DFT results

Task: estimate the PET-MAD-S 1.6 (machine-learned potential) result for Ge<sub>3</sub>Se<sub>3</sub>Sn<sub>2</sub>Te<sub>2</sub> [R-3m].
Answer: elastic constant C44 43.22 GPa, Poisson's ratio (Hill average) 0.253, longitudinal speed of sound in a polycrystal 3.887 km/s, transverse speed of sound in a polycrystal 2.234 km/s and elastic Debye temperature 249.0 K

Task: estimate the DFT-PBEsol result for CoPdNi4 [Pm].
Answer: density 9.886 g/cm³, mean distance to the nearest neighbour 2.446 Å, lattice constant a 4.335 Å, lattice constant b 2.531 Å, lattice constant c 6.125 Å and β of the conventional cell 90.33 °

Task: estimate the DFT-HSE06 result for Ge<sub>2</sub>Mn<sub>2</sub>Np [I4/mmm] (remark: not the ground state).
Answer: theoretical band gap 0.00 eV

Q: What does DFT-r2SCAN give for HfMo<sub>5</sub> [Cmmm] (on the lattice of TiMo5)?
A: The mean distance to the nearest neighbour is 2.700 Å and the mean distance from the Hf site to its 8 nearest neighbours is 2.751 Å.

Q: What does r²SCAN+D3(BJ) give for C<sub>6</sub>N<sub>4</sub> [P2<sub>1</sub>/c] (+1.6% biaxial strain in the (010) plane)?
A: The volume is 15.1 Å³ per atom.

Q: What does DFT (LDA) give for brookite O<sub>2</sub>Ti [Pbca] (+4.5% shear strain between [010] and [001])?
A: The theoretical smallest direct gap is 2.262 eV.
As measured, unstrained O2Ti (brookite, Pbca) has a band gap of 3.1 eV.

Q: What does vdW-DF3-opt1 give for Al<sub>3</sub>Cu<sub>10</sub>Ni [P3m1] (at 12 GPa) (remark: doubtful)?
A: The density of states within about 0.4 eV of the Fermi level is 0.383 states/eV per atom.

Task: estimate the DFT (LDA) result for LiNa<sub>2</sub>SbSe<sub>4</sub> [I-4].
Answer: formation energy -0.69 eV per atom